DFT results

| Compound | Space group | System | Theory | Remark | Work function φ [eV] |
|---|---|---|---|---|---|
| Ir$_5$Ru$_4$V$_4$ | I4/m | (101) facet, 10.5 Å thick film | DFT-PBEsol | - | 4.67 |
| MoTi$_4$HfN$_6$ | C2/m | (100) facet, 13.6 Å thick film | optB86b-vdW | - | 3.70 |
| AgNiMg$_2$ | Fm-3m | (110) facet, 4.5 Å thick film | DFT-HSE06 | - | 3.51 |
| D019 Ti3Sn | P63/mmc | (10-11) surface, 3.4 Å film | DFT-HSE06 | - | 3.82 |
| Al$_2$Cu$_2$Ag | P4/mbm | (100) facet, 7.1 Å thick film | DFT (LDA) | - | 4.56 |
| HfSTe | P3m1 | nanosheet, N = 2 layers | rVV10 | - | 4.75 |
| AuNiMn$_4$N$_2$ | P-6m2 | (11-20) facet, 7.0 Å thick film | DFT-r2SCAN | doubtful | 3.98 |
| VNiGa | P-6m2 | (11-20) surface, 10.1 Å film | MS-PBEl | - | 4.65 |
| Ag$_6$CaSr$_2$ | - | (10-10)-oriented film, ~7 Å thick ({11-20} of the parent hexagonal lattice), outermost Ag replaced by Au | DFT-r2SCAN | doubtful: the k-mesh, or the interpolation on it, may be too coarse | 3.35 |
| Ti4FeNi | P4/mmm | (101) surface, 11.3 Å film | DFT-PBEsol | - | 3.31 |
| Ti2Rh6B | Fm-3m | (111) surface, 4.5 Å film | HISS | - | 5.00 |
| InZn$_2$Au$_2$ | I4/mmm | (100) facet, 9.2 Å thick film | DFT-r2SCAN | - | 4.27 |
| CuPt$_2$ | Cmcm | (010) facet, 11.5 Å thick film | r2SCAN+SOC | - | 5.27 |
| VAlF5 | Immm | (001) surface, 3.8 Å film | DFT-PBEsol | doubtful: the cell isn't fully relaxed | 7.36 |
| Zr$_2$Sc$_2$N$_3$ | C2/m | (001) facet, 5.4 Å thick film | DFT-HSE06 | - | 3.37 |
| Zn$_4$Cu$_4$Ca | I4/m | (101) facet, 11.4 Å thick film | DFT-PBEsol | - | 4.24 |
| Sn$_2$Al$_3$CoLa$_3$ | P-62m | (10-10) facet, 6.4 Å thick film | DFT-PBEsol | - | 3.48 |
| Mo$_9$Ta$_2$ | P-1 | (001) facet, 13.6 Å thick film | DFT-PBEsol | - | 3.84 |
| Ti$_3$Zr$_2$Ge$_4$ | P2$_1$/c | (010) facet, 10.3 Å thick film | DFT (LDA) | - | 3.52 |
| NaCuF3 | Pnma | (001) surface, 8.1 Å film | DFT-PBEsol | doubtful: the cell isn't fully relaxed | 6.00 |
| Cu$_3$SbTe$_4$ | Pmn2$_1$ | (110) facet, 11.1 Å thick film | r2SCAN+D3(BJ)-ATM | - | 5.15 |
| Ir$_3$Si | I4/mcm | (101) facet, 6.6 Å thick film | DFT-HSE06 | - | 5.06 |
| Al$_3$AuY$_3$Ge$_2$ | P-62m | (10-10) facet, 18.1 Å thick film | BEEF-vdW | - | 3.15 |
| TbNi2Ge2(100) surface | #139 | 4.0-Å-thick slab | DFT-PBEsol | - | 4.28 |
| Ag2F5 | C2/c | (110) surface, 9.6 Å film | DFT-PBEsol | - | 7.15 |
| Pd2In | C2/m | (110) surface, 7.4 Å film | DFT-HSE06 | - | 4.21 |
| InAg$_4$ | R-3m | (0001) facet, 11.7 Å thick film | mBEEF | - | 4.38 |
| Nb5SiAs2 | I4/mcm | (100) surface, 10.0 Å film | TM | - | 4.18 |
| TaAs$_2$ | I4/mmm | (110) facet, 9.6 Å thick film | DFT-HSE06 | doubtful | 4.23 |
| W$_5$V$_4$ | C2/m | (010) facet, 6.5 Å thick film | r2SCAN+SOC | - | 4.90 |
| RhZrAs | Pnma | (010) facet, 3.9 Å thick film | DFT-PBEsol | - | 4.24 |
| BiPdGd | - | (110)-oriented film, ≈12 Å thick, Gd → Y substitution at the outermost Gd sites | HSE12s | - | 3.63 |